Computed values

According to harmonic transition-state theory on r2SCAN+rVV10//rev-vdW-DF2, bond cleavage in HCOOH* to yield CHOH* and O* on Ir(111) with an acetylacetonate adlayer of 3.1 ligands nm⁻² (1.61 nm² cell, acac: acetylacetonate) (remark: the same calculation in rev-vdW-DF2 missed its lab check on clean surfaces' barriers; the layer rearranges into a lower form than its reference; the layer has a lower arrangement that the search missed; counts from the reactant's rearranged layer; the top may be too high, as its layer is in a higher form than the reactant's; the search may have missed a lower arrangement of the layer) has a log10 of the forward rate coefficient in s⁻¹ at 200 °C of -5.6, a log10 of the forward rate coefficient in s⁻¹ at 300 °C of -2.8, a log10 of the forward rate coefficient in s⁻¹ at 400 °C of -0.8 and a 300 °C reverse rate constant per site at unit coverages, log10(k/s⁻¹) of 7.5. According to RPBE on r2SCAN geometries, Ca solute in NbSi2 (niobium disilicide) [P6222] (rich limits set by the pure elements or spontaneous vacancies, ignoring other compounds) (remark: the same calculation in r2SCAN missed its lab check) has an equilibrium activation energy Q for diffusion via Si vacancies in the Nb-rich limit, measured from its lowest-energy site of 1.94 eV and a Q (V_Si mechanism, equilibrium, Si-rich, from the most stable site) of 4.55 eV. According to r2SCAN+rVV10, the reaction Ga-O-H* + Sn(NMe2)4 → Ga-O-Sn(NMe2)3* + HNMe2 (next cycle's ligand exchange; following O-H* + GaMe3 → O-GaMe2* + CH4 and then O-GaMe2* + H2O → O-GaMe(OH)* + CH4 and then O-GaMe(OH)* + H2O → O-Ga(OH)2* + CH4; the grafted Ga is bonded to one O and one OH of the surface) on α-cristobalite SiO2(101) slab with 4.9 single Si–OH groups per square nanometer of surface (1.63 nm² cell) (remark: the starting surface has a lower form) has a final-state Sn–O bond length (new bond) of 1.96 Å. At the r2SCAN+rVV10 level, one Hf atom on free-standing monolayer h-BN with a Stone-Wales defect (where it lands from above) (remark: the atom heals the defect) shows a Bader charge on the Hf atom of 2.12 e, a m_Hirshfeld(Hf) of 0.00 μB, a total spin magnetic moment of 0.0 μB, a r_min(Hf–N) of 2.02 Å and a r_min(Hf–B) of 2.35 Å. According to LDA, wurtzite AlN co-doped with Be (16.7% of cation sites) and Zr (16.7% of cation sites) (stress-free, one quasi-random Al32Be8Zr8N48 cell, lowest unconstrained path found for polarization reversal in 48 formula units) (remark: not checked against measurements) has a transition-state energy for polarization switching, relative to the initial polar state of 40.4 meV per formula unit. At the r2SCAN+rVV10 level, the etch step *NH + HBr(g) → Br (on 3 Mo) + *NH-H (HBr splitting its H-Br bond; once the site has reacted with 1 HBr) on pristine β-Mo2N(001) (1.44 nm² cell) (remark: not checked against measurements; r2SCAN+rVV10's magnetism here may be an artefact; the surface is metastable, as it has a lower form) shows an E(product) − E(separated reactants) of -2.38 eV. At the ωB97X-D3(BJ) level, the transition state of the gas-phase abstraction Si(CH3)3(N(CH3)2) + O → Si(CH3)3(N(CH2)(CH3)) + OH (triplet path) shows a d(C–H) of the breaking bond of 1.13 Å, a Mayer bond order (MBO) of the C–H bond being broken of 0.89, an O-H distance (forming bond) of 1.81 Å and a Mayer bond order of the forming O-H bond of 0.09. According to r2SCAN on r2SCAN+rVV10 geometries, a surface Zn atom (bonded to 2 O and 2 F, and to F of the adsorbate; 2.7 Å below the adsorbate-free surface's top heavy atom) beside reacted HF (split into F (on Zn) and H (on O)) on fluorinated w-ZnO(10-10), 11.9 F nm⁻² (coverage 0.75 per nm²) (remark: the surface is metastable, as it has a lower form; other products may be lower) has a ground-state q_Bader(Zn) of 1.40 e and a final-state Bader charge of Zn, including the core-hole charge of 2.02 e. According to harmonic transition-state theory on rev-vdW-DF2, the reaction Ti(N(CH3)2)2Cl2* + Si* → Ti(N(CH3)2)2Cl* + SiCl* on Si/Ti-terminated C54-TiSi2(131) (axes a < b < c) (remark: this method missed its lab check on barriers; the saddle has no imaginary mode on a rigid slab; the barrier may be too low, as DFT didn't follow the whole path) has a log₁₀(k1/s⁻¹), forward step, per site with θ = 1 for each adsorbed reactant, T = 200 °C of 0.6, a log₁₀(k1/s⁻¹), forward step, per site with θ = 1 for each adsorbed reactant, T = 300 °C of 3.0, a log₁₀(k1/s⁻¹), forward step, per site with θ = 1 for each adsorbed reactant, T = 400 °C of 4.7 and a 300 °C reverse rate constant per site at unit coverages, log10(k/s⁻¹) of 2.6. At the r²SCAN level, an O atom (bonded to 3 Ga at 1.81 to 1.98 Å) in amorphous Ga-Zn-O with Ga:Zn = 5:1 (defect-free, quenched sample 5) (remark: such values missed their lab check; a learned potential made the glass) shows a NQCC C_Q for ¹⁷O of 5.83 MHz and an EFG asymmetry parameter η of 0.55. At the r²SCAN level, vacancy-assisted iridium migration in HfN (hafnium mononitride) [Fm-3m] (on Hf's site, paired with a vacancy of Hf) shows a q_Bader(Ir) at the transition state of -0.47 e, a local magnetic moment on Ir in the transition state of 0 μB, a relaxation volume ΔV_rel at the transition state of 8.2 Å³, a minimum Ir-N distance at the transition state of 1.99 Å and a minimum Ir-Hf distance at the transition state of 2.55 Å. According to r²SCAN, the 12 O atoms (those within 4 Å of the defect) at an O vacancy holding one H (charge +1; as H on metal; the missing O was bonded to 1 In and 2 Ga; nearest metals Ga at 1.7 Å, In at 2.7 Å, Ga at 2.9 Å, Ga at 3.0 Å and Zn at 3.1 Å) in amorphous In-Ga-Zn oxide (In:Ga:Zn = 1:2:1) (remark: not checked against measurements; a learned potential made the glass; without the cell's charged background, about 0.2 eV higher per unit of positive charge) has a mean O 1s ΔBE (initial state, same atoms, defective minus defect-free) of 0.06 eV. At the r²SCAN level, a Zn atom (bonded to 4 O; 3.89 Å from the defect) at an O vacancy (charge +2; the missing O was bonded to 4 Zn; nearest metals Zn at 1.9 Å, Zn at 2.0 Å, Zn at 2.2 Å, Zn at 2.5 Å and Zn at 3.4 Å) in amorphous In-Ga-Zn oxide (In:Ga:Zn = 1:1:4) (remark: not checked against measurements; a learned potential made the glass; includes a lasting rearrangement of the glass; without the cell's charged background, about 0.2 eV higher per unit of positive charge; with the core hole its sign may differ) shows an initial-state Zn 1s core-level binding energy shift relative to the Zn average in the defect-free film of 0.34 eV and a ΔEB(Zn 1s, initial state) with respect to the same site in the defect-free cell of 0.12 eV. At the r2SCAN+rVV10 on rev-vdW-DF2 geometries level, an ordered monolayer of the sulfonic acid C12H26O3S (R-SO3H → RSO3* + H*, R = dodecyl, H* on a surface anion) on adsorbate-free α-Al2O3(1-102) (2.74 molecules per nm², 2 per cell) (remark: not checked against measurements) shows a ΔE_rxn per molecule (vs uncoated surface + gas, negative if favourable) of -4.48 eV. According to r2SCAN+rVV10, one H2 molecule in a-La2Si2O7 (at one cell's bottleneck, in a ring of 2 La, 3 Si and 5 O atoms, centred 0.85 Å from the nearest atom of the undisturbed glass, closest contact H to O 2.03 Å, at the transition state) (remark: a learned potential made the glass; bonds of the glass change) has a net molecular charge (Bader) of -0.01 e, an intramolecular bond length of 0.756 Å, a largest single-atom displacement of the glass network of 1.86 Å, a deformation energy of the glass of 0.79 eV and a residual strain energy after gas removal of 0.12 eV. At the RPBE//rev-vdW-DF2 level, cyclo[C(CHCH3)CHCHCHCH] adsorbed on Ru/Si-terminated CsCl-type RuSi(110) precovered with 12.3 Si per nm² (0.97 nm² cell) (remark: the same calculation in rev-vdW-DF2 missed its lab check on clean surfaces) shows an Ead (negative = bound) of -0.13 eV.